DFT results

When a substrate-free Hf0.5Zr0.5O2 film with a thickness of 8 cation layers, cut parallel to the (011) plane of the polar Pca21 crystal (polar axis c, Hf and Zr in alternate planes, at -3% biaxial strain, bare, faces named by its polarization as cut) is calculated with HSE06 on r2SCAN+rVV10 geometries (remark: not checked against measurements; the film left that phase as it relaxed, and what it became depends on the search), the (E_slab − N·E_bulk)/(2A), with E_bulk at the same strain as the slab is 1.124 J/m², the energy relative to the unstrained bulk monoclinic (P21/c) phase is 450.8 meV per cation and the vacuum level (VL) offset of the +P face with respect to the −P face is 0.00 eV.
We ran LDA on r2SCAN+rVV10 geometries on a free-standing (110) film of 2 cation layers cut from tetragonal (P42/nmc) HfO2 (indexed on a 3.6 × 3.6 × 5.2 Å cell, in-plane lattice relaxed, with areas as cut, bare, held to its symmetry) (remark: not checked against measurements; the film left that phase as it relaxed, and what it became depends on the search) and found that its surface excess energy per unit area relative to the parent crystal, averaged over both sides is 2.286 J/m², its ΔE_tot w.r.t. the bulk P21/c phase is 1969.4 meV per cation and its abs(E_vac(top face) − E_vac(bottom face)) is 0.00 eV.